{"compound": "ilmenite NaBiO3", "space_group": "R-3", "method": "DFT-r2SCAN", "decomposition energy per O2 released [eV per molecule]": 0.46, "first-step weight loss due to O2 release [%]": 2.9}
{"compound": "SrLaNiO4", "space_group": "I4mm, #107", "method": "DFT-r2SCAN", "decomposition energy per O2 released [eV per molecule]": 3.43, "first-step weight loss due to O2 release [%]": 1.6}
{"compound": "Sr4Fe4O11", "space_group": "Cmmm", "system": "species: O2, floor: O2 1.5", "method": "DFT-r2SCAN", "decomposition energy per O2 released [eV per molecule]": 3.25, "first-step weight loss due to O2 release [%]": 2.1}
{"compound": "Ba2MgPuO6", "space_group": "Fm-3m, #225", "method": "DFT-r2SCAN", "decomposition energy per O2 released [eV per molecule]": 4.46, "first-step weight loss due to O2 release [%]": 2.5}
{"compound": "TlBa2PaO6", "space_group": "P2_1/c, #14", "method": "DFT-r2SCAN", "decomposition energy per O2 released [eV per molecule]": 3.04}
{"compound": "double perovskite Ba2LuNbO6", "method": "DFT-r2SCAN", "decomposition energy per O2 released [eV per molecule]": 10.60, "first-step weight loss due to O2 release [%]": 6.3}
{"compound": "Ba2AgO3", "space_group": "Immm", "method": "DFT-r2SCAN", "decomposition energy per O2 released [eV per molecule]": 2.45, "first-step weight loss due to O2 release [%]": 3.7}
{"compound": "cubic double perovskite Ba2ScTaO6", "method": "DFT-r2SCAN", "decomposition energy per O2 released [eV per molecule]": 11.15, "first-step weight loss due to O2 release [%]": 7.4}
{"compound": "TlBO3", "space_group": "R-3c, #167", "method": "DFT-r2SCAN", "decomposition energy per O2 released [eV per molecule]": 1.11, "first-step weight loss due to O2 release [%]": 3.0}
{"compound": "double perovskite LiBa2ReO6", "method": "DFT-r2SCAN", "decomposition energy per O2 released [eV per molecule]": 6.80, "first-step weight loss due to O2 release [%]": 9.9}
{"compound": "BaAgO2", "space_group": "Cmcm", "method": "DFT-r2SCAN", "remark": "the crystal is unstable", "decomposition energy per O2 released [eV per molecule]": 0.54}